With DFT-PBEsol, we obtain for a (101) slab of Sc$_3$Ru$_2$Pt (about 12 Å thick ({310} on the underlying cubic axes), with Rh for the outermost Ru) (remark: doubtful) a N(E) within ~0.2 eV of E$_F$ of 0.514 states/eV per atom.
Calculations on ScHf$_2$Si$_2$ (P4/mbm) with DFT-PBEsol yield a N(E) within ~0.2 eV of E$_F$ of 0.980 states/eV per atom, a polycrystalline shear modulus in the Voigt-Reuss-Hill approximation of 86.60 GPa, a Young's modulus (Voigt–Reuss–Hill average) of 213.3 GPa, an elastic stiffness coefficient c$_{11}$ of 251.2 GPa, an elastic stiffness coefficient c$_{12}$ of 65.34 GPa and an elastic stiffness coefficient c$_{13}$ of 95.93 GPa.
Calculations on the (001) Cu$_3$ZnAl$_2$ surface (Imma) (6.3 Å film) with DFT-PBEsol (remark: doubtful) yield a N(E) within ~0.2 eV of E$_F$ of 0.264 states/eV per atom.
With DFT-r2SCAN, we obtain for TiPt$_3$Si$_6$ (P3m1) a N(E) within ~0.2 eV of E$_F$ of 0.379 states/eV per atom.
With DFT-r2SCAN, we obtain for the (100) Fe$_2$PdNi surface (I4/mmm) (3.6 Å film) a N(E) within ~0.2 eV of E$_F$ of 0.738 states/eV per atom, a spin polarization P close to the Fermi level of -59.58 % and a maximum site-projected spin moment of 3.300 μ_B.
With r²SCAN+SOC, we obtain for the (100) surface of Mo2Rh2Pt5 (C2/m) (12.4 Å film) a N(E) within ~0.2 eV of E$_F$ of 0.929 states/eV per atom.
With DFT-PBEsol, we obtain for the (101) Rh$_2$Co$_3$ surface (I4/mmm) (7.7 Å film) a N(E) within ~0.2 eV of E$_F$ of 1.534 states/eV per atom, a spin polarization P close to the Fermi level of -25.36 % and a maximum site-projected spin moment of 1.921 μ_B.
Calculations on the (110) SrZrPd$_2$ surface (P4/mmm) (9.6 Å film) with DFT-HSE06 yield a N(E) within ~0.2 eV of E$_F$ of 0.550 states/eV per atom.
With DFT-HSE06, we obtain for the (010) surface of MnFe4Ni (Amm2) (4.2 Å film) a N(E) within ~0.2 eV of E$_F$ of 0.215 states/eV per atom, a spin polarization P close to the Fermi level of 35.51 % and a maximum site-projected spin moment of 4.149 μ_B.
Calculations on a (110) slab of Sc$_2$PdCu$_2$ (about 12 Å thick (on the ordered crystal's own axes), with Ag for the outermost Cu) with DFT-PBEsol yield a N(E) within ~0.2 eV of E$_F$ of 0.604 states/eV per atom.
With DFT-PBEsol, we obtain for a (100) slab of SrCa$_2$Zn$_2$ (about 9 Å thick (on the ordered crystal's own axes), with Li for the outermost Ca) a N(E) within ~0.2 eV of E$_F$ of 0.747 states/eV per atom.
With HSEsol, we obtain for the (110) La$_4$AgIn surface (P4/mmm) (5.5 Å film) a N(E) within ~0.2 eV of E$_F$ of 0.813 states/eV per atom.
Calculations on Nb$_2$Fe (I4/mcm) with DFT-r2SCAN yield a N(E) within ~0.2 eV of E$_F$ of 0.953 states/eV per atom.
With MS-B86bl, we obtain for Zr$_2$Sn (P6$_3$/mmc) (remark: doubtful) a N(E) within ~0.2 eV of E$_F$ of 0.366 states/eV per atom.
Calculations on Mg6Ga2N (Fm-3m) with DFT (LDA) yield a N(E) within ~0.2 eV of E$_F$ of 0.440 states/eV per atom.
Calculations on the (100) U$_2$TlSe$_6$ surface (Immm) (5.9 Å film) with DFT-PBEsol yield a N(E) within ~0.2 eV of E$_F$ of 1.288 states/eV per atom and a spin polarization P close to the Fermi level of 74.57 %.